We ran r2SCAN on Cu$_{5}$Pd$_{4}$ [I4/mmm] and found that its shear modulus G is 48 GPa and its elastic modulus is 130 GPa.